Simulation summary

* K2LuHfO3N in Pnma, No. 62: r²SCAN+rVV10 formation energy -2.6 eV per atom
* TiSi39C40 in Pm, No. 6: r2SCAN meta-GGA formation energy -0.3 eV per atom
* RbNiVO4 in R-3, No. 148: r²SCAN+U formation energy -2.1 eV per atom
* AlHfTe in P4/nmm: r2SCAN meta-GGA formation energy -0.5 eV per atom
* Hf18Si19 in P-4m2, No. 115: r2SCAN meta-GGA formation energy -0.8 eV per atom
* Ca2Pt in Fm-3m, No. 225: r2SCAN meta-GGA formation energy -0.8 eV per atom
* K3GdBr6 in P21/c, No. 14: r2SCAN meta-GGA formation energy -2.1 eV per atom
* Ba3(O2)4 in I4/mmm, No. 139: r2SCAN meta-GGA formation energy -1.7 eV per atom
* Sr3SiO4S in Pnma, No. 62: r2SCAN meta-GGA formation energy -3.0 eV per atom
* KLaCu2Sb2S6 in Pmn21, No. 31: r2SCAN meta-GGA formation energy -1.0 eV per atom
* Ca4O2(CO4) in P-3, No. 147: r2SCAN meta-GGA formation energy -2.5 eV per atom
* BaLa9As8SeS in R3m: r²SCAN+rVV10 formation energy -2.0 eV per atom
* BaCuSeF in P4/nmm, No. 129: HSE06 hybrid DFT formation energy -2.2 eV per atom
* NbReO6 in P21/m, No. 11: r²SCAN+rVV10 formation energy -2.2 eV per atom
* CaYSc4O8 in Pmn21, No. 31: r2SCAN meta-GGA formation energy -3.7 eV per atom
* MgPH in P4/nmm: r2SCAN meta-GGA formation energy -0.4 eV per atom